Computed values

Task: estimate the r2SCAN result for an N vacancy near the interface of SiO2 on the polar faces of GaN (3.9 Å into the GaN from interface 1, the Ga face, (0001), of GaN against SiO2) (remark: one site in one model; one charge is only metastable; the same calculation in HSE06 missed its lab check).
Answer: defect transition level (+3/+1) above EV of GaN -0.02 eV, defect transition level (+2/+1) above EV of GaN -0.04 eV and defect transition level (0/-1) above EV of GaN 2.37 eV

Q: What does LAK on r2SCAN geometries give for a Zn atom (bonded to 4 O; 2.09 Å from the defect) at an O vacancy (charge +2; the missing O was bonded to 2 Ga and 1 Zn; nearest metals Ga at 1.9 Å, Zn at 2.1 Å, Ga at 2.6 Å, Ga at 3.4 Å and Ga at 3.4 Å) in amorphous In-Ga-Zn oxide (In:Ga:Zn = 1:4:1) (remark: such values missed their lab check; a learned potential made the glass; includes a lasting rearrangement of the glass)?
A: The ⁶⁷Zn quadrupole coupling constant (C_Q) is -25.7 MHz.

Q: What does r2SCAN molecular dynamics give for one impact of a neutral 25 eV Ar atom on SiO2 α-quartz (0001) with 9.7 geminal Si–OH per nm², following replacement of 6.3 OH per nm² with Cl (straight down the normal, aimed 1.52 Å off the Cl atom sitting 0.7 Å above the top and 1.33 Å off the O atom sitting 2.2 Å below the top, slab at 0 K, at the point of strongest force on the projectile) (remark: one trajectory, not a mean)?
A: The force experienced by the projectile is 17.0 eV/Å, the projectile–O nearest-neighbor distance is 1.80 Å, the projectile depth below the topmost host atom (negative if above) is 0.74 Å and the kinetic energy E_kin of the bombarding particle is 6.15 eV.

Q: What does ωB97M-V/SMD//B3LYP-D4 give for the first transition state in the aqueous cleavage of the Si-O bond of Si(OH)3-OAs(OH)2 (a cluster model of arsenic-doped oxide) by HF with H3PO4 (3 further explicit waters, etchant at 1 mol/L, its parts already together, associative path; at this point: Si-F forms and H transfer)?
A: The WBI(Si–O_leaving) is 0.72, the intrinsic atomic orbital partial charge on the central silicon atom is 1.90 e, the leaving-oxygen IAO charge is -0.95 e and the Wiberg bond order of the Si–F bond being formed is 0.22.

Task: estimate the harmonic transition-state theory on RPBE//rev-vdW-DF2 result for Ir(CH2CHCH2)2* → Ir(CH2CHCH2)(CH2CHCH)* + H* on Ir(100).
Answer: log10(kf/s⁻¹) at 200 °C 9.8, log10(kf/s⁻¹) at 300 °C 10.3, log10(kf/s⁻¹) at 400 °C 10.7 and log10 kb (s⁻¹ per site, unit coverages) at 300 °C 5.0

Q: What does HSE06 on r2SCAN geometries give for an O atom (bonded to 3 In; 3.54 Å from the defect) at an O vacancy holding one H (charge +1; as H on metal; the missing O was bonded to 3 In and 1 Ga; nearest metals In at 2.1 Å, Ga at 2.2 Å, In at 2.2 Å, In at 2.5 Å and In at 3.4 Å) in a-In-Ga-O (cation ratio In:Ga = 3:1) (remark: such values missed their lab check; a learned potential made the glass)?
A: The C_Q(¹⁷O) is 4.48 MHz.

Q: What does r2SCAN ΔSCF on r2SCAN+rVV10 geometries give for an N atom (bonded to 2 C, and to In of the surface) of intact adsorbed pyridine on clean bixbyite In2O3(111) surface (0.56 nm⁻² coverage)?
A: The EB(N 1s) (adsorbate-free surface E_vac = 0, calibrated to one experimental line) is 405.11 eV.

Q: What does r2SCAN molecular dynamics give for the recoil ejection of GaF from the surface of GaN(10-10) with one F on each top Ga and one H on each top N (single trajectory, recoil energy 11.17 eV, whole GaF group kicked along the outward surface normal, 3 Ga–N bonds to the surface, group's Ga atom 1.60 Å below the topmost atom, 0.99 nm² cell, 0 K)?
A: The atomic-sphere magnetic moment of the GaF group at t = 155.8 fs is 0.01 Bohr magnetons.

Q: What does RPBE//r2SCAN+rVV10 give for the Ta(110) surface carrying 3.3 adsorbed oxygen atoms per nm², with no termination before adsorption (0.92 nm² supercell) (remark: r2SCAN+rVV10 missed its lab check on level shifts)?
A: The electron work function is 4.22 eV and the modification-induced work function change, ΔΦ is -0.41 eV.

Task: estimate the r2SCAN result for vacancy-assisted Ta migration in molybdenum mononitride (MoN) [Pnma, #62] (Mo-site substitution plus Mo vacancy, b < c < a cell convention).
Answer: Q_Bader(Ta), lowest-energy state 2.18 e, local magnetic moment on Ta in the most stable configuration 0 Bohr magnetons, defect-induced volume change upon relaxation, lowest-energy state -3.5 Å³, nearest tantalum-nitrogen separation in the lowest-energy state 2.09 Å and nearest tantalum-molybdenum separation in the lowest-energy state 2.66 Å

Q: What does PBEsol ΔSCF on r2SCAN+rVV10 geometries give for an N atom (bonded to 2 C and Hf; N-C 1.45 Å, N-Hf 2.06 Å) of intact adsorbed HfCp(NMe2)3 on silicon (100) surface in the 2×1 reconstruction with one fluorine atom bonded to each dimer atom (0.85 nm⁻² coverage) (remark: not checked against measurements; partly dissociated, with a bond stretched by over 18%; at best metastable, as a reacted form is lower)?
A: The core-level N 1s binding-energy shift relative to N bonded to 2 C and Hf in gaseous HfCp(NMe2)3, a mean over 3 such atoms is 0.56 eV.

Task: estimate the DD-PBE0 on HSE06 geometries result for a Li dopant on an Al site neighboring a Sc dopant on an Al site in wurtzite aluminium nitride [P6_3mc, #186] (charge +1, spin 3/2, about Cs symmetry, nucleus: Sc with 4 N at 2.03 to 2.08 Å, part of the defect, 3.02 Å from the atom with the most spin) (remark: not checked against measurements).
Answer: nuclear quadrupole coupling constant of ⁴⁵Sc -10.7 MHz

Task: estimate the TASK on r2SCAN geometries result for Si3Ge (P-4m2) doped with bismuth to 3.8×10²⁰ cm⁻³ (1.04% of the silicon sites) (ordered alloy host, neutral periodic dopants, site surrounded by 2 Si and 2 Ge, undoped r2SCAN lattice kept, Wyckoff site symmetry mm2, no SOC) (remark: not checked against measurements; another form is close in energy, and other methods may prefer it; the sampled k-points may miss some valleys).
Answer: EF − EC 0.331 eV

Q: What does r2SCAN+rVV10//rev-vdW-DF2 give for SiH2Cl2* dissociating to SiHCl2* and H* on δ-Ni2Si(100) (b < a < c), Ni-terminated and precovered with 22.9 Ni/nm² (supercell area of 1.05 nm²) (remark: the same calculation in rev-vdW-DF2 missed its lab check on clean surfaces' barriers; may include the slab's own magnetism; an adsorbed state may be short-lived; it may split as it lands; the saddle is mainly another motion than the bond's breaking)?
A: The activation energy (Ea) relative to the adsorbed reactant state is 0.07 eV.

Q: What does B3LYP-D4/C-PCM give for Si-N bond breaking by HF(aq) plus H3O⁺(aq) in SiCN modeled as a SiF3-N(CH3)2 cluster (associative mechanism, 3 additional explicit waters, preformed etchant complex at 1 mol/L) (remark: this method missed its lab check; ωB97M-V's Si-N barriers are far below those from measured etch rates)?
A: The Gibbs energy change at 25 °C on going from the structure at the foot of the ωB97M-V barrier to the one at its top is 75.8 kJ mol⁻¹.

Q: What does r2SCAN+rVV10 give for a C atom (in C2H6AlO; bonded to 3 H and O) of the adsorbed product of the step O-AlMe2* + H2O2 → O-AlMe(OMe)* + H2O (earlier: AlMe3 monomer binds at O-H and loses Me as CH4) on hydroxylated α-Al2O3(0001) surface with 15.3 bridging OH groups per nm² (0.73 nm⁻² coverage) (remark: the product may have lower forms)?
A: The minimum C–H bond length is 1.09 Å, the largest bond length d(C–H) is 1.10 Å, the carbon–oxygen bond length is 1.41 Å and the height z (z = 0 at the top heavy atom of the adsorbate-free surface) is 3.2 Å.

Task: estimate the LAK with a full core hole on r2SCAN geometries result for an O atom (of a hydroxyl; neighbours Ga at 1.84 Å (which has 4 O), Zn at 2.00 Å (4 O); H at 0.973 Å; 0.97 Å from the defect) at interstitial H (charge +1; as a hydroxyl; nearest metals Ga at 2.5 Å, Zn at 2.6 Å, Ga at 3.2 Å, Zn at 3.3 Å and Ga at 3.3 Å) in a-Ga-Zn-O (cation ratio Ga:Zn = 2:1) (1 eV broadening, energies calibrated against the measured ZnO peak) (remark: such values missed their lab check; a learned potential made the glass; includes a lasting rearrangement of the glass).
Answer: rising-edge energy at 0.25 Mb in the O K-edge absorption spectrum 533.91 eV, centroid energy of the O K-edge absorption spectrum between 528 and 548 eV 539.35 eV and O K-edge NEXAFS peak energy (sole peak) 537.5 eV

Task: estimate the r2SCAN with HSE06 band edges result for Co on In's site in ZnInGaO4 [R3m] (with the pure elements as reservoirs) (remark: not checked against measurements).
Answer: defect formation enthalpy with the Fermi energy at midgap 2.19 eV and ground-state defect charge for EF − EV = Eg/2 0.00 e

Task: estimate the binary-encounter-Bethe (BEB) theory on G0W0 levels//ωB97X-D3(BJ) result for gaseous ZnMe(NMe2) (name: (dimethylamido)(methyl)zinc) (remark: not checked against measurements).
Answer: electron-impact total ionization cross section (TICS) at 50 eV 13.8 Å², electron-impact total ionization cross section (TICS) at 70 eV 14.8 Å², electron-impact total ionization cross section (TICS) at 100 eV 14.6 Å², electron-impact total ionization cross section (TICS) at 200 eV 12.1 Å², electron-impact total ionization cross section (TICS) at 500 eV 7.56 Å² and electron-impact total ionization cross section (TICS) at 1000 eV 4.74 Å²

Q: What does r2SCAN ΔSCF give for a Zn atom (with a share of the trapped electrons; neighbours O at 1.96, 1.99 and 2.08 Å; nearest metal Zn at 2.44 Å; 1.65 Å from the defect) at an O vacancy (charge 0; the missing O was bonded to 3 Zn; nearest metals Zn at 1.5 Å, Zn at 1.7 Å, Zn at 1.7 Å, Zn at 2.9 Å and Zn at 3.2 Å) in a-In-Zn-O (cation ratio In:Zn = 1:2) (remark: not checked against measurements; a learned potential made the glass)?
A: The Zn 2p chemical shift in binding energy, referenced to the average of all Zn sites in the defect-free film is 0.13 eV.

Q: What does HSE06 on r2SCAN geometries give for an O atom (bonded to 1 Ga and 3 Zn; 3.44 Å from the defect) at an O vacancy (charge +2; the missing O was bonded to 1 Ga and 2 Zn; nearest metals Zn at 1.8 Å, Ga at 1.9 Å, Zn at 2.2 Å, Ga at 3.1 Å and Zn at 3.4 Å) in a-Ga-Zn-O (cation ratio Ga:Zn = 1:2) (remark: such values missed their lab check; a learned potential made the glass; includes a lasting rearrangement of the glass)?
A: The C_Q(¹⁷O) is -2.56 MHz.

Q: What does r2SCAN + T-matrix give for Ga on C's site in 4H-SiC [P63mc] (4H polytype, hexagonal (h) C site, neutral, 1 unpaired electron) (remark: not checked against measurements; leaves out scattering by the defect's spin or reorientation; rough, as its electronic state depends on the k-points)?
A: The f_res,min from the phonon scattering phase shifts, sharp or broad resonance is 4.3 THz.

Q: What does HSE06 on r2SCAN geometries give for an O vacancy with one H 3.3 Å away (charge 0; as H on metal; the missing O was bonded to 2 In, 1 Ga and 1 Zn; the metals nearest to the vacant site are In at 1.9 Å, In at 2.0 Å, In at 2.6 Å, In at 2.8 Å and Ga at 3.4 Å) in a-In–Ga–Zn–O with cation ratio In:Ga:Zn = 2:3:1 (remark: not checked against measurements; a learned potential made the glass; this form is never the stable one in HSE06)?
A: The standard deviation of the full EPR spectrum due to In, Ga and H hyperfine splittings is 228.7 mT, the square root of the second central moment of the full EPR spectrum due to In, Ga and H hyperfine interactions without the nucleus contributing most is 86.1 mT and the unpaired-spin participation ratio relative to the cell size (about 170 atoms) is 0.049.

Task: estimate the r2SCAN result for an O atom (bonded to 2 In and 1 Ga; 3.09 Å from the defect) at an O vacancy holding one H (charge -1; as H on metal; the missing O was bonded to 1 In, 1 Ga and 1 Zn; nearest metals Ga at 1.8 Å, Zn at 2.5 Å, In at 2.6 Å, Zn at 3.0 Å and In at 3.5 Å) in a-In–Ga–Zn–O with cation ratio In:Ga:Zn = 4:2:3 (remark: such values missed their lab check; a learned potential made the glass; it may ionize in a larger cell; metals trap two of the electrons, and in HSE06 such forms are almost never as stable as charge +1).
Answer: C_Q(¹⁷O) 4.72 MHz and quadrupolar asymmetry 0.03